{"compound": "w-AlN", "system": "Al-site Li adjacent to N-site O (Li_{Al}–O_{N}), charge +1, spin 1, about Cs symmetry, nucleus: Al with 4 N at 1.87 to 1.92 Å, 1.92 Å from the atom with the most spin, mean of 2 alike", "method": "hybrid DFT (HSE06)", "aluminum-27 nuclear quadrupole coupling eQV_zz/h [MHz]": 6.25, "EFG asymmetry (Vxx − Vyy)/Vzz": 0.14, "Voronoi atomic spin population ρ [electrons]": 0.002, "s-projected spin magnetization within the atom's PAW sphere [electrons]": -0.003, "Np↑ − Np↓ in the atom's PAW sphere [electrons]": -0.003, "d contribution to the site's PAW-sphere spin magnetisation [electrons]": 0.004}
{"compound": "theta-Al₂O₃", "system": "O-site vacancy adjacent to a H interstitial (V_{O}–Hᵢ), charge 0, spin 1/2, on the O site with 3 Al at a mean 1.79 Å, about Cs symmetry, nucleus: Al with 6 O at 1.85 to 2.00 Å, 3.25 Å from the atom with the most spin, mean of 2 alike", "method": "DD-PBE0 on HSE06 geometries", "remark": "this charge is never the stable one", "aluminum-27 nuclear quadrupole coupling eQV_zz/h [MHz]": 2.92, "Voronoi atomic spin population ρ [electrons]": 0.004}
{"compound": "h-BN", "space_group": "P6₃/mmc", "system": "B-site Al adjacent to B-site Si (Al_{B}–Si_{B}), at the measured lattice, charge 0, spin 1/2, about C1 symmetry, nucleus: Al with 4 N at 1.75 to 2.07 Å, part of the defect, 2.78 Å from the atom with the most spin", "method": "PBEsol on HSE06 geometries", "aluminum-27 nuclear quadrupole coupling eQV_zz/h [MHz]": 18.0, "Voronoi atomic spin population ρ [electrons]": 0.003}